With rev-vdW-DF2, we obtain for the reaction MoH2(EtCp)2* + O* → MoH2(cyclo[C(CH2CH2)CHCHCHCH])(EtCp)* + OH* on Mo(110) precovered with 9.1 O per nm² (1.75 nm² cell) (remark: this method missed its lab check on clean surfaces' barriers; an adsorbate's ring lies on the surface, and has nearly left its metal) an energy barrier measured from the isolated adsorbed reactants of 2.47 eV.
Calculations on Se_O in beta-Ga₂O₃ (threefold (two octahedral Ga neighbors) O site, charge +2, Se relaxed off the site, no free-carrier scattering, averaged over directions) with r2SCAN + T-matrix and Boltzmann transport (remark: this method missed its lab check on dopants that give free carriers; the defect's scattering is probably a little low) yield a k_L (300 K, defect conc. 1e17 cm⁻³) of 18.7 W m⁻¹ K⁻¹, a phononic thermal conductivity at 300 K with 1 × 10¹⁸ defects per cubic centimeter of 18.6 W m⁻¹ K⁻¹, a lattice thermal conductivity κ_l (300 K, 1e19 defects/cm³) of 17.8 W m⁻¹ K⁻¹, a lattice thermal conductivity (LTC) with 1 × 10^20 defects/cm^3 at T = 300 K of 13.2 W m⁻¹ K⁻¹ and a κ_lat(300 K) at a defect concentration of 1×10²¹ cm⁻³ of 6.36 W m⁻¹ K⁻¹.
Calculations on heavily zinc-doped GaAlAs₂ (P-4m2) with 12.5% aluminum-site substitution (1.4×10²¹ cm⁻³) (ordered alloy, periodic array of neutral dopants, at the undoped r2SCAN lattice, no spin-orbit coupling) with LAK on r2SCAN geometries (remark: the same calculation in HSE06 missed its lab check) yield a calculated dopant-induced band-gap change ΔE_g between host-derived band edges of -0.100 eV.
With ωB97X-D3(BJ), we obtain for the product complex of the gas-phase protolysis Ti(N(CH3)2)2Cl2 + HCl → Ti(N(CH3)2)Cl3 + HN(CH3)2 (singlet) a r_Ti–N (bond cleaved in the reaction) of 2.35 Å, a Ti-N Mayer bond order (bond broken by the reaction) of 0.36, a r_H–Cl (bond cleaved in the reaction) of 2.94 Å, a H-Cl Mayer bond order (bond broken by the reaction) of 0.00, a Ti–Cl separation for the bond created by the reaction of 2.25 Å and a Mayer bond index of the Ti-Cl bond that the reaction creates of 1.01.
With LAK on r2SCAN geometries, we obtain for an O atom (bonded to 1 Ga and 3 Zn at 1.88 to 2.20 Å) in non-crystalline Ga-Zn oxide of metal composition Ga:Zn = 1:2 (defect-free, quenched sample 3) (remark: such values missed their lab check; a learned potential made the glass) an oxygen-17 quadrupolar coupling C_Q of 2.72 MHz.
With ωB97M-V/SMD//B3LYP-D4, we obtain for the aqueous oxidation of the Si-Sb bond of Si(OH)3-SbH2 (a cluster model of antimony-doped silicon) by peracetic acid (3 further explicit waters, etchant at 1 mol/L, an alternative to the lowest path found, multistep oxidation) (remark: this method missed its lab check) an overall free-energy barrier ΔG‡ (25 °C, largest climb from the reactants or any earlier minimum) of 81.2 kJ/mol.
Calculations on the Al-W complex formed by replacing two Cu atoms with one Al and one W in Cu (space group Fm3̄m) (108-site supercell) with PBEsol on rescaled r2SCAN geometries (remark: the same calculation in r2SCAN missed its lab check on indium's pairs in Cu and Ag) yield an E_b of the most stable configuration found (E_b > 0 for attraction) of 0.041 eV.
Calculations on AlH(CH₃)₂* dissociation to Al(CH₃)₂* and H* on the Al/Ni-terminated NiAl(110) surface at a preadsorbed CH₂CHCH₂ coverage of 3.2 nm⁻² (0.94 nm² cell) with r2SCAN+rVV10//rev-vdW-DF2 (remark: this method puts whole depositions too far uphill; the layer rearranges into a lower form than its reference) yield a reaction energy at infinite separation of the adsorbed species of -0.05 eV.
With TASK, we obtain for a Se vacancy with added NH near the interface of amorphous HfO2 on monolayer WSe2 (1.6 Å into the monolayer WSe2 from interface 1) (remark: one site in one model; one charge is only metastable; the same calculation in HSE06 missed its lab check) a (0/-1) charge transition level above the VBM of monolayer WSe₂ of 2.01 eV.
With r2SCAN+rVV10, we obtain for La-doped tetragonal HfO₂ (P42/nmc, 6.25% cation substitution, 1.56% of O sites vacant for charge compensation) with dopants sequentially filling adjacent cation planes perpendicular to the b axis of the polar phase (stress-free, Hf30La2O63 cell) (remark: the tetragonal cell is distorted, and is tetragonal only on average) an effective coordination number of lanthanum of 7.3, a mean interatomic distance from La to its bonded neighbors of 2.427 Å, an effective coordination number of hafnium of 6.6, a mean interatomic distance from Hf to its bonded neighbors of 2.134 Å, an effective coordination number of oxygen of 3.3 and a mean interatomic distance from O to its bonded neighbors of 2.142 Å.
Calculations on gaseous ICl (name: iodine monochloride) with G0W0@ωB97X-D3(BJ)//ωB97X-D3(BJ) yield a negative of the energy of occupied level 1 relative to vacuum, counted from the highest, degenerate levels grouped of 10.2 eV, a negative of the energy of occupied level 2 relative to vacuum, counted from the highest, degenerate levels grouped of 13.1 eV and a negative of the energy of occupied level 3 relative to vacuum, counted from the highest, degenerate levels grouped of 14.3 eV.
With ωB97X-D3(BJ), we obtain for the transition state of the gas-phase protolysis SiH(N(CH3)2)3 + HCOOH → Si(N(CH3)2)3(OCHO) + H2 (singlet path) an imaginary frequency magnitude of 412 cm^-1 and a Hirshfeld charge of the first reactant fragment of -0.11 e.
With RPBE ΔSCF on r2SCAN+rVV10 geometries, we obtain for a Cl atom (in Cl3W; bonded to W; one of 3 alike) of the adsorbed product of the step WCl4* → WCl3* + Cl* (earlier: WCl5 dissociates at its bond to Cl) on uncovered (111) face of platinum (coverage 0.94 per nm²) (remark: not checked against measurements; the program warned about the relaxation's electronic state; the product may have lower forms) a Cl 2p3/2 binding energy shift relative to Cl bonded to H in gas-phase HCl (work function of the adsorbate-free surface added) of -3.55 eV.
Calculations on the reaction Mo(CO)₆* → Mo(CO)₅* + CO* on Si-terminated tetragonal MoSi₂(112) precovered with 3.6 N(CH₃)₂ per nm² (1.65 nm² cell) with harmonic transition-state theory on RPBE//rev-vdW-DF2 (remark: may be too fast, as any rise to the separated fragments isn't counted; the reactant is unbound in this method, so this means little) yield a lg(k_fwd/s⁻¹) at 200 °C of -36.2, a lg(k_fwd/s⁻¹) at 300 °C of -28.3 and a lg(k_fwd/s⁻¹) at 400 °C of -22.8.
With HSE06, we obtain for the V_Sn-Ta_Sn associate in rutile SnO₂ (space group P4₂/mnm) (in its lowest form at each charge) (remark: not checked against measurements) a (3−/2−) level relative to the valence band maximum of 2.10 eV, a rate of change with pressure of E_T − E_V for the (-2/-3) level of 8 meV/GPa and a linear pressure coefficient of E_CBM − ε(-2/-3) of 47 meV/GPa.
With ωB97X-D3(BJ), we obtain for the transition state of the gas-phase abstraction Sc(MeCp)3 + CH3 → Sc(cyclo[C(CH2)CHCHCHCH])(MeCp)2 + CH4 (doublet path) an imaginary frequency magnitude of 1716 cm^-1, a Hirshfeld charge of the first reactant fragment of 0.00 e and a net spin population on the first reactant fragment of 0.47.
With RPBE//r2SCAN+rVV10, we obtain for the ligand transfer F* + TiCl4 → Cl* + TiFCl3, which hands Cl to a top Hf atom (originally bonded to 5 F and 3 O; already with 2 Cl in place of as many F; already 2.8 Å from its original site) on HfO₂(1̄11) (monoclinic, fluorinated surface, 18.3 F/nm²) (1.31 nm² cell) (remark: r2SCAN+rVV10 missed its lab check on barriers; a higher saddle may lie on the way; a ligand has nearly transferred in the adsorbed state; a lower path may exist; the barrier may be largely the molecule's release from another site; the starting surface has a lower form; the surface is metastable, as it has a lower form) a barrier height measured from the adsorbed state of 1.21 eV.
With ωB97M-V//ωB97X-D3(BJ), we obtain for the gas-phase dissociative ionization e⁻ + NbF5(NCMe) → NbF4(NCMe) + F⁺ + 2 e⁻ (NCMe: acetonitrile) (remark: not checked against measurements) a thermodynamic energy threshold E_thr at 0 K of 22.67 eV.
With r2SCAN, we obtain for an O atom (bonded to 1 In and 3 Zn; 3.14 Å from the defect) at an O vacancy (charge 0; the missing O was bonded to 1 In and 3 Zn; nearest metals In at 1.8 Å, Zn at 1.9 Å, Zn at 2.1 Å, Zn at 2.7 Å and Zn at 3.7 Å) in non-crystalline In–Ga–Zn oxide with [In]:[Ga]:[Zn] = 5:1:6 (remark: such values missed their lab check; a learned potential made the glass) an oxygen-17 quadrupolar coupling C_Q of 1.86 MHz and a quadrupolar asymmetry parameter η_Q of 0.89.
With RPBE//r2SCAN+rVV10, we obtain for the reaction La(dmae)2* + F* → La vacancy + LaF(dmae)2(g) (dmae = 2-dimethylaminoethoxide) at a top La atom (originally bonded to 9 F) on LaF3(0001) (1.33 nm² cell) (remark: not checked against measurements; a state may be metastable; crowded by its periodic images) a desorption energy (E_des) of the etch product of 2.09 eV.
Calculations on the gas-phase ligand exchange Sb(N(CH3)2)3 + Zn(C2H5)2 → Sb(N(CH3)2)2(C2H5) + Zn(N(CH3)2)(C2H5) with transition-state theory with Eckart tunneling on PBE0-D3(BJ)//ωB97X-D3(BJ) (remark: not checked against measurements) yield a log10 of the bimolecular rate constant in cm³/(molecule·s) at 100 °C (high-pressure limit) of -23.3, a log10 of the bimolecular rate constant in cm³/(molecule·s) at 200 °C (high-pressure limit) of -21.9, a log10 of the bimolecular rate constant in cm³/(molecule·s) at 300 °C (high-pressure limit) of -21.0 and a log10 of the bimolecular rate constant in cm³/(molecule·s) at 400 °C (high-pressure limit) of -20.3.
Calculations on an O atom (neighbours Ga at 1.88 Å (which has 5 O), Ga at 1.88 Å (4 O), Ga at 2.06 Å (5 O)) in non-crystalline In-Ga oxide of metal composition In:Ga = 1:5 (defect-free, quenched sample 5, 1 eV broadening, energy scale calibrated to ZnO's measured peak) with r2SCAN with half a core hole (remark: such values missed their lab check; a learned potential made the glass) yield an E_onset (O K-edge, σ = 0.25 Mb) of 532.71 eV, an O K-edge absorption centroid position in the 528–548 eV window of 539.54 eV, an O K-edge NEXAFS peak position (1st of 3) of 534.4 eV, an energy position of oxygen K-edge XANES peak 2 of 3 of 540.9 eV and an O K-edge XANES peak position (peak 3 of 3) of 544.6 eV.
With r2SCAN molecular dynamics, we obtain for the aluminum recoil atom in Al₂O₃ (corundum structure, bonded to 6 O, 190-atom cell at 0 K, kicked about 3° off [000-1], 61° from pointing at a bonded neighbour, on a line that passes 0.2 Å from the Al atom 3.8 Å ahead, one trajectory after a recoil of 15.7 eV) a kinetic energy of the primary knock-on atom at 37.72 fs of 0.89 eV, a kinetic energy of the primary knock-on atom at 53.31 fs of 1.25 eV, a kinetic energy of the primary knock-on atom at 82.44 fs of 0.46 eV, a kinetic energy of the primary knock-on atom at 119.94 fs of 1.31 eV, a kinetic energy of the primary knock-on atom at 182.82 fs of 0.05 eV and a kinetic energy of the primary knock-on atom at 272.82 fs of 0.08 eV.
With HISS, we obtain for an N vacancy with added H near the interface of h-BN on monolayer WSe2 (1.9 Å into the h-BN from interface 1) (remark: one site in one model; includes a wider rearrangement of the stack; its depth differs with its charge; not checked against measurements) a detachment energy of hydrogen as a free atom, with the charge state staying at +1 of 1.67 eV, a detachment energy of hydrogen as a free atom, with the charge state staying at 0 of 4.07 eV, an E_b relative to an isolated H atom (positive if bound), E_F at the valence-band maximum of monolayer WSe₂ of 2.16 eV, a H binding energy vs. the free atom, positive when bound, E_F at the 1L-WSe₂ mid-gap of 3.06 eV and an energy released on binding a free H atom, Fermi level at the conduction band minimum of monolayer WSe₂ of 3.97 eV.
With r2SCAN+rVV10, we obtain for the etch step (*CH2)Si(CH3)3 + HCl(g) → *CH3 + SiCl(CH3)3(g) (HCl breaking the last Si-C back bond) on α-cristobalite SiO₂(101) slab terminated by 4.9 single Si–OH groups per nm² of surface (1.63 nm² cell) a zero-point contribution to the activation barrier measured from the adsorbed reactant of 0.04 eV, a vibrational zero-point correction to the saddle-point energy relative to the infinitely separated reactants of 0.11 eV, a vibrational zero-point correction to ΔE_ads of the unreacted molecule of 0.07 eV and a zero-point contribution to ΔE_rxn from separated reactants to separated products of 0.11 eV.
Calculations on N on As's site next to Se on As's site in zinc-blende GaAs (space group F-43m) (charge +1, Cs symmetry) with r2SCAN yield a mean N–Ga distance over 4 neighbors of the defect N atom in a 64-site cell with one k-point of 2.079 Å and a total spin magnetic moment of 0 Bohr magnetons.
Calculations on Zn-doped rock-salt MgO (4 Zn replacing Mg in 16 formula units) (one quasi-random cell, stress-free) with r2SCAN+rVV10 (remark: not checked against measurements) yield a ΔE vs. 0.75 rocksalt MgO + 0.25 wurtzite ZnO of 34.3 meV per formula unit.
Calculations on the Be_B-Be_B associate in hexagonal BN (at the measured lattice, charge -1, spin 1/2, about C2 symmetry) with r2SCAN on HSE06 geometries yield a sum of B atomic spin populations of 0.02 electrons, a sum of Be atomic spin populations of 0.03 electrons and a sum of N atomic spin populations of 0.95 electrons.
With TASK, we obtain for O_i point defect near the interface of a-ZrO₂ on a-Al₂O₃ (1.5 Å into the amorphous Al2O3 from interface 1, bonded to 1 Al + 3 Zr at charge +2, bonded to 3 Al + 1 Zr at charge -2) (remark: one site in one model; shallow levels aren't counted; includes a wider rearrangement of the stack; the defect moves or rebonds away from this site; its depth differs with its charge) an equilibrium trap charge state with E_F at E_v of a-ZrO₂ of 2 e and a charge state of lowest formation energy at the conduction band minimum of amorphous ZrO₂ of -2 e.
With harmonic transition-state theory on optB88-vdW//rev-vdW-DF2, we obtain for the reaction Hf(CH3)2(NH3)Cp2* → Hf(CH3)2Cp2* + NH3* on Hf/N-terminated HfN(100) (remark: the same calculation in rev-vdW-DF2 missed its lab check on barriers; an adsorbate's ring lies on the surface, and has nearly left its metal; no saddle was found on the path) a lg(k_fwd/s⁻¹) at 200 °C of 4.7, a lg(k_fwd/s⁻¹) at 300 °C of 6.5 and a lg(k_fwd/s⁻¹) at 400 °C of 7.7.
Calculations on a bilayer of GaSe-type GaInS2 (S-In-Ga-S from the bottom) on SnSe2 in AbC AbbA stacking (sites lettered from the bottom, anions in capitals, strained to a common lattice) with rev-vdW-DF2 with spin-orbit coupling (remark: not checked against measurements) yield a valence-band maximum (VBM) at Γ vs. vacuum above the slab of -5.685 eV, a fraction of the VBM state localized on layer 1 from the bottom of 100 %, a fraction of the VBM state localized on layer 2 from the bottom of 0.00 %, a CBM energy at the M point referenced to the top-surface vacuum level of -5.112 eV, a layer-projected weight of the conduction band minimum (CBM) on layer 1 from the bottom of 95 % and a layer-projected weight of the conduction band minimum (CBM) on layer 2 from the bottom of 5 %.
Calculations on chlorine interstitial in low-density a-InGaZnO₄ with a density of 4.75 g cm⁻³ with HISS (remark: a learned potential made the glass; not checked against measurements; a lower hop is often missed; one hop doesn't show how mobile it is) yield a site-to-site standard deviation of the lowest single-hop migration barrier of Cl in charge state -1 of 0.49 eV.